First-principles data

Formula, Case, Functional, Result
initial intermediate of Si-N bond cleavage by H₂O in the silicon nitride cluster SiF3-NHSiH3 in water, "2 further explicit waters, in pure water, associative path; at this point: adduct", ωB97M-V/SMD//B3LYP-D4, Wiberg bond order (WBO) of the silicon–nitrogen bond to the leaving group 0.79; charge of the central Si in Knizia's intrinsic atomic orbital scheme 1.98 e; leaving-nitrogen IAO charge -1.20 e; Wiberg bond order of the new Si–O bond 0.54
the third transition state in the aqueous cleavage of the Si-N bond of SiF3-NHSiH3 (a cluster model of silicon nitride) by H3PO4, "4 further explicit waters, etchant at 1 mol/L, associative path; at this point: Si-O forms", ωB97M-V/SMD//B3LYP-D4, Wiberg bond order (WBO) of the silicon–nitrogen bond to the leaving group 0.48; charge of the central Si in Knizia's intrinsic atomic orbital scheme 2.00 e; leaving-nitrogen IAO charge -0.95 e; WBI of the forming Si–O bond 0.07